When K3Al2Bi3 intermetallic in Cmcm is calculated with r2SCAN+rVV10, the hole effective mass along [001] is 0.25 m_0, the m*_h,b is 0.97 m_0 and the effective mass of holes in the a direction is 1.7 m_0.
When CsCaYF6 (cesium calcium yttrium fluoride) in Imma is calculated with r2SCAN, the effective mass of holes in the a direction is 6.3 m_0 and the hole effective mass along [001] is 41 m_0.
When Tl3Y2PuSe6 in C2/m is calculated with r2SCAN+rVV10, the hole mass 8° off [10−1] is 14 m_0, the hole mass 2° off [101] is 36 m_0 and the m*_h,b is 43 m_0.
When Rb2Mg(H2P2O7)2·2H2O in P-1 is calculated with r2SCAN, the m_h* (13° from b) is 32 m_0 and the hole effective mass at 5° from the a axis is 42 m_0.
When C15H16N4O2 in Cc is calculated with r2SCAN+rVV10, the hole mass 17° off [10−1] is 16 m_0, the hole mass 13° off [101] is 26 m_0 and the m*_h,b is 43 m_0.
When CsKCN2 in Cm is calculated with r2SCAN, the m*_h,b is 0.93 m_0 and the m_h* (19° from c*) is 6.4 m_0.
When ordered CdSe0.8S0.2 in P3m1 is calculated with r2SCAN+rVV10, the effective hole mass parallel to the ab plane is 0.81 m_0.
When BaB2S3O13 in Pnma is calculated with r2SCAN, the hole effective mass along [001] is 2.2 m_0.
When Bi3MnS6 (bismuth manganese sulfide) in P21/m is calculated with r2SCAN, the m*_h,b is 2.1 m_0, the hole mass 8° off [101] is 5.2 m_0 and the hole mass 9° off [10−1] is 18 m_0.
When La3O3(AsO4) in C2/m is calculated with r2SCAN, the effective hole mass along a direction tilted 2° from the c axis is 3.6 m_0, the effective hole mass along a direction tilted 2° from the normal to the b–c plane is 6.2 m_0 and the m*_h,b is 23 m_0.
When C28H22Cl2N2 in P-1 is calculated with r2SCAN+rVV10, the hole effective mass at 18° from the a axis is 3.3 m_0, the hole effective mass m_h* at 18° from the b* axis is 7.6 m_0 and the effective hole mass along a direction tilted 4° from the c axis is 26 m_0.
We ran r2SCAN on NaLiPtO3 (sodium lithium platinum oxide) in P21/m and found that its hole mass 18° off [101] is 3.3 m_0, its m*_h,b is 4.5 m_0 and its hole effective mass along [10−1] is 11 m_0.
We ran r2SCAN on SiO2 in Cmcm and found that its hole effective mass along [001] is 1.1 m_0 and its m*_h,b is 1.9 m_0.
We ran r2SCAN on FrAl2F7 (francium aluminum fluoride) in P2/m and found that its m*_h,b is 3.8 m_0 and its hole mass 7° off [10−1] is 28 m_0.
We ran r2SCAN+U on KV6O11 (potassium vanadium oxide) in P21 and found that its effective hole mass along a direction tilted 14° from the normal to the b–c plane is 3.0 m_0, its effective hole mass along a direction tilted 14° from the c axis is 4.1 m_0 and its m*_h,b is 14 m_0.
We ran r2SCAN+rVV10 on CeH2Cl in P-3m1 and found that its effective hole mass parallel to the ab plane is 11 m_0.